{"compound": "TaNb5C6", "space_group": "P-6", "method": "DFT-PBEsol", "remark": "doubtful: the cell and its end members may not have kept one structure", "ΔE_mix vs. P-62m TaC and P-62m NbC [meV/atom]": -8.479}